Relaxed structures from a DFT study of interstitial O near the interface of Al2O3 on cation-terminated In0.5Ga0.5As(001)

They can include metastable forms and reference structures, such as a clean host or a free molecule. Learned potentials proposed many of the starting structures, and made any amorphous part.

A periodic cell (Al116As96Ga56H4In56O197, charge +2), relaxed in HSE06:
525
Lattice="11.849 11.7451 0 -11.849 11.7451 0 0.4268 0.5867 31.418" pbc="T T T"
In -5.326 5.658 0.006
In 0.479 11.853 0.039
Ga -2.73 3.22 0.065
O -4.007 10.573 0.104
O 7.882 10.606 0.112
Ga -2.763 14.839 0.083
Ga 2.646 15.074 0.218
Ga 2.635 3.247 0.255
In -0.412 6.662 0.252
In -0.45 18.336 0.301
In -5.717 11.799 0.436
In 6.138 11.796 0.452
Ga 8.741 9.118 0.78
Ga -8.945 9.172 0.822
Ga 2.933 9.175 0.833
Ga -2.892 9.276 0.816
As 4.337 4.65 1.528
As 4.336 16.581 1.481
As -1.594 4.775 1.645
As 7.539 13.705 1.56
As -4.32 7.467 1.747
As -4.206 13.523 1.663
As -1.577 16.401 1.651
As -4.402 18.969 1.668
As 1.557 7.48 1.819
As 1.706 13.392 1.802
As 1.496 19.258 1.832
As 1.563 1.592 1.864
As -1.304 10.771 1.857
As -7.428 10.616 1.987
As 4.473 10.605 2.034
As 9.702 10.317 2.719
In -0.005 3.273 3.1
In 5.877 8.696 3.136
In -5.951 14.939 3.084
In 0.068 14.916 3.12
In 5.855 15.14 3.056
Ga 3.059 6.029 3.176
Ga -2.825 12.08 3.229
Ga -2.982 17.68 3.242
Ga 3.077 17.869 3.205
Ga -2.963 6.107 3.263
In -5.854 8.958 3.279
In 0.078 9.121 3.296
Ga 8.735 12.527 3.339
Ga -8.874 12.016 3.389
Ga 3.005 12.075 3.394
In 0.04 20.715 3.487
As 7.977 9.831 4.368
O 7.486 11.575 4.538
As 1.669 4.593 4.63
As -4.217 10.519 4.628
As 1.707 16.345 4.619
As -4.334 4.65 4.694
As -7.516 7.606 4.74
As -1.535 7.588 4.681
As -7.435 13.49 4.709
As -1.525 13.555 4.713
As 4.439 13.602 4.659
As -4.35 16.28 4.707
As -1.531 1.933 4.76
As 4.301 7.493 4.752
As -10.206 10.513 4.814
As 1.693 10.529 4.784
As -1.533 19.077 4.766
In 0.118 6.141 6.11
In -5.83 11.957 6.128
In 6.049 12.209 6.12
In 0.005 0.295 6.161
Ga 3.018 3.175 6.173
Ga -2.91 3.316 6.239
In 5.977 6.055 6.177
In -5.872 6.152 6.183
Ga -2.885 9.073 6.154
Ga 3.053 9.076 6.215
In 0.055 12.039 6.166
Ga -2.917 14.909 6.216
Ga 3.045 14.968 6.18
In 0.154 17.713 6.214
Ga -8.832 9.053 6.263
Ga -2.754 20.557 6.344
As 4.542 10.55 7.543
As 1.637 1.723 7.635
As -4.264 7.627 7.63
As 1.683 7.596 7.639
As -7.438 10.543 7.648
As -1.522 10.54 7.619
As 10.32 10.513 7.637
As 1.698 13.47 7.625
As 4.376 4.627 7.653
As -1.489 4.74 7.651
As -4.272 13.42 7.651
As 7.656 13.501 7.68
As -1.515 16.338 7.679
As 4.406 16.418 7.651
As -4.284 19.236 7.702
As 1.651 19.301 7.668
In 0.064 3.21 9.115
Ga 3.039 6.121 9.108
Ga -2.872 6.187 9.109
In -5.859 9.071 9.13
In 0.068 9.072 9.09
In 6.019 9.065 9.123
Ga -8.823 12.005 9.107
Ga -2.882 11.975 9.124
Ga 3.108 12.004 9.054
Ga 8.973 11.973 9.147
In -5.855 14.913 9.114
In 6.01 14.965 9.128
Ga 3.046 17.863 9.133
In 0.064 20.791 9.127
In 0.094 14.884 9.151
Ga -2.861 17.812 9.152
As 1.698 10.543 10.511
As -4.225 4.701 10.563
As 1.654 4.692 10.572
As -1.499 7.61 10.592
As 4.425 7.57 10.565
As -10.199 10.535 10.562
As -4.249 10.518 10.59
As 7.608 10.512 10.597
As -1.507 13.424 10.603
As -7.459 13.469 10.577
As 4.423 13.476 10.563
As 10.347 13.459 10.584
As -4.249 16.378 10.588
As 1.66 16.419 10.579
As -1.512 19.309 10.595
As 4.419 19.314 10.59
Ga -2.862 3.227 12.027
Ga 3.024 3.223 12.014
Ga 3.013 9.038 11.976
In -5.812 12.037 12.036
In 6.047 12.043 12.04
Ga -2.858 14.939 12.047
Ga 3.037 14.959 12.015
Ga 3.003 20.778 11.996
In -5.8 6.143 12.09
In 0.089 6.149 12.093
In 6.046 6.136 12.077
Ga -2.887 9.042 12.058
Ga 8.965 9.019 12.06
In 0.117 11.971 12.067
In 11.935 11.993 12.085
In 0.096 17.874 12.102
As -7.456 10.505 13.373
As 4.4 10.506 13.365
As 1.648 1.81 13.494
As -1.486 4.647 13.546
As 4.414 4.656 13.488
As -1.517 10.487 13.503
As 10.317 10.485 13.506
As -4.231 13.532 13.506
As 1.659 13.546 13.488
As 7.626 13.549 13.495
As 4.422 16.396 13.492
As -4.196 7.58 13.59
As 1.67 7.644 13.551
As -1.488 16.379 13.552
As -4.202 19.314 13.588
As 1.663 19.379 13.563
Ga -8.776 12.015 14.775
Ga 3.081 12.013 14.775
Ga 3.058 6.121 14.945
In -5.862 9.138 14.899
In 5.991 9.139 14.895
Ga -2.851 12.029 14.907
Ga 8.99 12.035 14.907
Ga 3.06 17.86 14.95
In -5.877 14.944 15.005
In 5.978 14.943 15.011
In 0.084 3.226 15.101
Ga -2.824 6.063 15.083
In -0.032 8.997 15.067
In 0.091 14.961 15.098
Ga -2.824 17.801 15.083
In -0.036 20.744 15.069
As -10.254 10.707 16.228
As 1.598 10.708 16.225
As -4.396 10.762 16.311
As 7.45 10.765 16.314
As -7.33 13.224 16.337
As 4.523 13.223 16.34
As 4.508 7.57 16.38
As 4.505 19.313 16.384
As 1.764 4.707 16.49
As -1.472 13.344 16.491
As 10.373 13.347 16.491
As -4.21 16.287 16.531
As 7.644 16.288 16.534
As 1.766 16.446 16.493
As -1.45 7.443 16.679
As -1.455 19.189 16.681
Ga 2.907 9.059 17.413
Ga 2.902 20.801 17.417
Ga -3.083 9.112 17.499
Ga 8.763 9.115 17.504
Ga -8.767 14.66 17.636
Ga 3.086 14.658 17.64
In -5.428 6.452 17.8
In -5.425 18.201 17.798
In 0.419 0.512 18.02
In 0.425 12.257 18.019
Ga -2.973 14.571 18.007
Ga 8.875 14.57 18.014
O 1.539 8.007 18.157
O 1.534 19.751 18.164
In 0.501 6.201 18.301
In -5.747 12.143 18.286
In 6.101 12.145 18.294
In 0.499 17.943 18.302
O -4.461 8.165 18.39
O 7.387 8.168 18.396
O 1.631 2.134 18.586
O 1.633 13.879 18.59
O -3.99 13.245 18.927
O 7.858 13.243 18.936
O -7.497 15.089 18.944
H -2.203 3.718 19.026
O 4.35 15.088 18.952
H -2.203 15.466 19.02
O -9.007 10.02 19.092
O 2.845 10.024 19.088
O -3.076 10.163 19.117
O 8.774 10.163 19.124
O 3.4 6.032 19.511
O 3.397 17.779 19.52
Al 1.38 8.993 19.59
O -7.483 12.457 19.596
O 4.366 12.458 19.602
Al 1.378 20.735 19.599
O -6.092 10.268 19.667
O 5.759 10.271 19.673
O 0.75 4.639 19.757
Al 4.603 4.848 19.789
Al -4.605 9.305 19.753
Al 7.245 9.306 19.762
O -0.313 9.356 19.841
O 0.751 16.386 19.761
Al 4.599 16.592 19.797
O -5.757 17.586 19.785
O 6.088 17.585 19.788
O -0.179 11.781 19.937
O 11.663 11.783 19.937
O -0.313 21.103 19.855
Al 1.181 2.973 20.07
Al 10.216 10.65 20.132
Al -1.632 10.65 20.124
Al -7.78 10.798 20.141
Al 4.069 10.8 20.142
Al 1.184 14.72 20.074
O -0.028 6.974 20.462
O -0.029 18.721 20.469
Al -7.439 14.006 20.57
Al 4.406 14.003 20.582
Al -3.801 13.235 20.748
O -0.35 2.514 20.817
Al 8.046 13.231 20.758
O -0.349 14.26 20.817
O 2.302 8.331 20.945
O -5.538 13.967 20.898
O 6.307 13.96 20.908
Al 3.132 6.824 20.991
Al 3.132 18.572 21.001
O 2.298 20.077 20.957
O 2.634 2.947 21.084
O -2.242 12.247 21.111
O 9.606 12.246 21.123
O 2.631 14.694 21.093
Al 0.494 5.529 21.239
O -4.622 8.22 21.188
O 7.228 8.222 21.2
Al 0.497 17.277 21.243
Al -0.805 8.355 21.331
Al -0.806 20.101 21.342
Al -5.616 6.723 21.353
Al 6.235 6.724 21.351
O -2.222 9.549 21.405
O -7.059 15.781 21.372
O 4.789 15.779 21.381
O -2.226 21.297 21.417
O -3.243 14.857 21.493
O 8.604 14.853 21.498
Al -0.392 12.601 21.618
Al 11.454 12.601 21.623
O -8.625 10.636 21.794
O 3.226 10.636 21.791
Al -1.517 3.297 21.935
O -4.465 11.95 21.923
O 7.383 11.946 21.935
Al -1.515 15.043 21.935
Al -5.099 15.449 21.901
Al 6.745 15.445 21.907
O 2.157 5.675 21.986
O 4.589 6.943 21.977
O 2.158 17.421 21.995
O 4.589 18.687 21.985
O -0.85 4.92 22.225
O -7.503 12.958 22.161
O 4.342 12.954 22.175
O -0.846 16.666 22.229
O -4.876 17.199 22.349
O 6.97 17.194 22.347
Al 3.107 4.097 22.425
O -10.568 12.681 22.376
O 1.282 12.683 22.381
Al 3.104 15.842 22.436
O -1.918 7.403 22.461
Al -3.319 8.563 22.482
O 0.378 9.061 22.517
Al 2.194 9.265 22.456
O -1.917 19.149 22.473
Al -3.318 20.312 22.5
O 0.371 20.804 22.533
Al 2.189 21.011 22.47
Al -5.824 12.859 22.599
Al 6.022 12.855 22.61
Al -2.832 11.506 22.798
Al 9.018 11.505 22.81
Al -8.939 12.13 22.795
Al 2.905 12.12 22.813
O -0.948 11.454 23.016
O 10.901 11.455 23.03
O -0.801 2.333 23.245
O -0.804 14.081 23.246
O -5.284 14.46 23.352
O 6.564 14.458 23.36
Al -1.526 6.043 23.476
Al -1.52 17.786 23.481
O 1.647 3.758 23.601
O 2.922 8.116 23.619
O 1.643 15.506 23.611
O 2.919 19.857 23.629
O 4.193 4.778 23.68
O -3.267 9.973 23.653
O 8.593 9.975 23.675
O 4.189 16.518 23.694
Al 1.075 2.072 23.776
Al 3.849 6.582 23.781
O -4.218 7.698 23.822
O 7.641 7.705 23.842
Al -0.003 10.238 23.799
Al 1.073 13.821 23.778
Al 3.842 18.32 23.791
Al -0.009 21.98 23.818
Al -4.518 5.993 24.025
O -2.971 12.919 23.952
O 8.876 12.923 23.959
Al -4.51 17.744 24.028
O 1.83 10.346 24.05
O 1.822 22.083 24.066
O -2.853 5.188 24.231
O -2.848 16.938 24.237
O -9.016 13.043 24.338
O -0.054 6.373 24.426
O -5.645 12.229 24.372
O 6.206 12.229 24.386
O 2.831 13.042 24.354
O -0.061 18.117 24.449
Al -4.476 13.538 24.589
Al 7.371 13.539 24.599
Al 1.229 5.123 24.709
O 5.306 6.822 24.737
Al 1.222 16.865 24.728
O 5.299 18.56 24.746
Al -1.499 13.441 24.892
Al 10.352 13.437 24.89
Al -3.643 8.951 25.078
Al 2.441 8.997 25.074
Al 8.217 8.957 25.106
Al 2.434 20.733 25.086
O 0.278 1.47 25.229
O 2.672 5.954 25.243
O -0.786 9.569 25.222
O 0.276 13.222 25.228
Al -6.769 16.444 25.217
Al 5.071 16.444 25.239
O -5.005 16.555 25.236
O 6.84 16.552 25.239
O 2.665 17.695 25.26
O -0.782 21.325 25.258
O -5.466 9.561 25.39
O 6.397 9.568 25.413
O -2.341 7.578 25.53
O -2.34 19.331 25.563
Al -3.277 4.155 25.697
Al -0.407 7.788 25.677
Al -3.274 15.902 25.703
Al -0.412 19.529 25.705
O -1.58 3.369 25.774
Al -5.738 11.244 25.841
Al -8.114 13.237 25.85
O -1.581 15.115 25.783
Al -6.428 8.175 25.887
Al 5.435 8.175 25.887
Al 6.109 11.25 25.859
Al 3.725 13.24 25.873
O -7.19 14.807 25.939
O 4.654 14.807 25.964
O -3.984 14.28 26.057
O 7.864 14.28 26.072
O 1.287 8.33 26.194
O 3.767 8.79 26.195
O 1.282 20.068 26.207
O 3.757 20.527 26.209
O 1.07 4.332 26.298
O -2.06 12.256 26.272
O 9.788 12.262 26.279
O 1.058 16.076 26.316
O -7.235 11.842 26.535
O 4.614 11.848 26.552
O -3.222 9.71 26.673
O 8.638 9.714 26.713
Al -1.527 10.517 26.676
Al 10.326 10.527 26.712
Al 0.769 1.087 26.838
Al 0.773 12.816 26.829
O 4.576 5.386 26.891
O 4.562 17.129 26.913
Al 2.66 5.136 26.994
O -0.675 6.599 27.031
Al -2.437 6.67 27.031
O 0.281 11.197 27.045
Al 2.641 16.877 27.019
Al -0.397 3.698 27.066
O -5.253 7.494 27.079
O 6.613 7.492 27.083
O -9.418 13.265 27.091
O 2.427 13.257 27.117
Al -0.403 15.428 27.087
Al -2.442 18.417 27.061
O -0.68 18.351 27.072
O 0.267 22.969 27.108
O -3.078 5.053 27.242
O -4.867 12.061 27.198
O 6.976 12.068 27.221
Al -3.352 13.028 27.348
Al 8.492 13.03 27.349
O -3.088 16.803 27.251
Al 2.638 8.124 27.569
Al 2.623 19.857 27.581
Al -6.948 15.437 27.694
Al 4.879 15.437 27.723
O -0.265 2.112 27.877
O -0.257 13.835 27.872
O 1.962 6.479 27.968
Al -4.188 8.849 28.007
Al 7.68 8.839 28.044
O 1.942 18.22 27.996
Al 5.631 6.347 28.102
Al 5.629 18.092 28.114
O 3.154 3.843 28.186
O -0.995 9.473 28.194
O 3.127 15.582 28.205
Al -6.404 12.144 28.326
Al 5.432 12.163 28.347
O -0.994 21.234 28.251
Al 0.299 6.249 28.418
O -2.955 7.475 28.444
O 4.203 7.594 28.373
O -5.753 9.725 28.449
O -6.894 13.871 28.442
O 4.19 19.329 28.392
O 6.137 9.705 28.497
O 4.934 13.88 28.483
O -3 14.413 28.513
O 8.874 14.423 28.542
O -5.545 16.37 28.454
O 6.309 16.371 28.453
Al 0.283 17.974 28.464
O -2.946 19.224 28.483
Al 0.394 10.435 28.594
O -0.078 4.542 28.661
O 1.992 9.552 28.669
Al -8.714 13.748 28.695
Al 3.101 13.733 28.746
Al -3.807 15.952 28.69
Al 8.051 15.982 28.697
O -0.092 16.263 28.688
O 1.98 21.302 28.672
Al 0.382 22.205 28.654
O -2.603 12.06 28.819
O 9.244 12.066 28.817
O -8.116 11.941 29.133
O 3.743 11.928 29.142
Al -1.276 13.162 29.202
Al 10.508 13.248 29.203
Al -1.834 8.492 29.429
Al -6.627 8.573 29.411
Al 5.223 8.559 29.427
O -3.384 9.511 29.492
Al -1.816 20.237 29.479
O 8.482 9.505 29.559
O -5.656 7.116 29.74
O 6.168 7.077 29.749
O -0.369 7.215 29.664
Al -8.773 10.482 29.713
Al 3.057 10.492 29.741
O -0.073 11.783 29.703
O -0.394 18.952 29.711
O 1.754 2.193 29.831
Al -3.784 11.16 29.753
Al 8.066 11.166 29.752
O 11.732 11.825 29.779
O -5.326 12.055 29.818
O 6.528 12.062 29.835
O 1.745 13.898 29.918
Al 0.639 3.58 29.977
Al 0.637 15.283 30.006
O -3.516 4.786 30.411
O -3.55 16.431 30.429
O -0.951 2.739 30.557
O -7.652 9.386 30.568
O 4.2 9.386 30.57
O -0.957 14.418 30.556
H 4.153 15.045 30.69
H -7.745 14.856 30.751
O 1.494 4.617 31.086
O 1.466 16.396 31.073
O -1.405 8.803 31.165
O -9.698 10.786 31.189
O 2.173 10.793 31.233
O -1.379 20.595 31.235
In -10.758 12.55 31.293
In -5.002 17.787 31.374
